Formula & Space group & Case & Method & Result \\
\hline
lithium strontium silver phosphide LiSr$_{2}$AgP$_{2}$ & P$\bar{6}$m2 & - & AM05 & calculated minimum vertical band gap 0.782 eV \\
HgZn$_{3}$S$_{2}$Se$_{2}$ & Pmm2 & - & HSE06 & calculated minimum vertical band gap 1.724 eV \\
lithium tantalum selenide Li$_{3}$TaSe$_{4}$ & P$\bar{4}$3m & - & HSE06 & calculated minimum vertical band gap 3.853 eV \\
LiHg$_{2}$BSe$_{4}$ & I$\bar{4}$ & (001) biaxial strain, ε$_{∥}$ = +3%, ε$_{⊥}$ = 0 & PBE0 & calculated minimum vertical band gap 2.018 eV; energy difference ΔE with respect to the unstrained lattice 14.21 meV per atom; mean in-plane stress (negative in compression) 3.093 GPa \\
C$_{2}$H$_{3}$CuClN & P2$_{1}$/m & with the lattice vectors of C$_{2}$H$_{3}$AuClN & r2SCAN & calculated minimum vertical band gap 3.416 eV \\
NaK2I3 & P-3m1 & - & vdW-DF & calculated minimum vertical band gap 3.837 eV \\
carbon disulfide & C2/c & - & M06-SX & calculated minimum vertical band gap 3.959 eV \\
GaAl$_{3}$P$_{3}$Sb & Cm & [010] axis strained uniaxially by -2% & r2SCAN & calculated minimum vertical band gap 0.513 eV \\
ZnZrO3 & R-3 & - & PBE0 & calculated minimum vertical band gap 6.447 eV \\
silicon disulfide & P4$_{2}$/nmc & with the lattice vectors of GeS$_{2}$ & r2SCAN-L & calculated minimum vertical band gap 2.086 eV \\
2H-copper aluminum oxide & P6$_{3}$/mmc & +0.8% (10$\bar{1}$0) biaxial strain & r2SCAN & calculated minimum vertical band gap 2.820 eV \\
scheelite-type strontium molybdate & - & (001) biaxial strain, ε$_{∥}$ = +1.5%, ε$_{⊥}$ = 0 & LDA & calculated minimum vertical band gap 3.695 eV \\